Simulation summary

Calculations on the (100) surface of Cu2HgSiTe2Se2 [C2] (ending in half a plane of Cu over Te) with r2SCAN+rVV10 yield an outward relaxation of surface Cu atoms relative to the slab center of -1.23 Å.
Calculations on the (101) surface plane of tetragonal CrPd₅As (chromium palladium arsenide) [No. 123] (outermost layer half a layer of Pd, subsurface Pd and Pd) with r²SCAN yield an outward relaxation of surface Pd atoms relative to the slab center of -0.21 Å.
Calculations on the (010) surface plane of orthorhombic La₃Rh₄Ga₂Si₂ (lanthanum rhodium gallium silicide) [No. 71] (outermost layer La₃Rh₄Ga₂Si₂, subsurface La₃Rh₄Ga₂Si₂) with r²SCAN yield an outward relaxation of surface Si atoms relative to the slab center of 0.09 Å and an outward relaxation of surface Ga atoms relative to the slab center of -0.09 Å.
With r²SCAN, we obtain for the (101) surface of Rh2CrSn [I4/mmm] (ending in half a plane of Cr over Rh) an outward relaxation of surface Cr atoms relative to the slab center of -0.15 Å.
With r2SCAN+rVV10, we obtain for the (105) surface of La5Al4Br4 [I4/mcm] (ending in Br over Br (out of AlBr), La (out of La3Al2), La, AlBr, Br, La2Al2 (out of La3Al2), Br, La, AlBr, Al (out of AlBr), La and La3Al2) an outward relaxation of surface Br atoms relative to the slab center of -0.32 Å.
With r2SCAN+rVV10, we obtain for the (010) surface plane of orthorhombic In₃AsSe₂S [No. 31] (outermost layer In, subsurface Se) an outward relaxation of surface In atoms relative to the slab center of -0.26 Å.
With r2SCAN+rVV10, we obtain for the (11-2) surface plane of monoclinic La₆SbP₂Se₃ [No. 12] (outermost layer La₆SbP₂Se₃, subsurface La₆SbP₂Se₃) an outward relaxation of surface P atoms relative to the slab center of -0.08 Å and an outward relaxation of surface Sb atoms relative to the slab center of 0.34 Å.
With r²SCAN, we obtain for the (101) surface plane of orthorhombic Fe₂C (iron carbide) [No. 58] (outermost layer Fe, subsurface C) an outward relaxation of surface Fe atoms relative to the slab center of -0.29 Å.